DFT results

Y3ScS6 [P21/m], electrons / HSE06 with spin–orbit coupling / Seebeck coefficient at 600 K (doping 1e+18 per cm³) -562 μV/K / Seebeck coefficient at 600 K (doping 1e+19 per cm³) -364 μV/K / Seebeck coefficient at 600 K (doping 1e+20 per cm³) -174 μV/K / Seebeck coefficient at 600 K (doping 1e+21 per cm³) -36 μV/K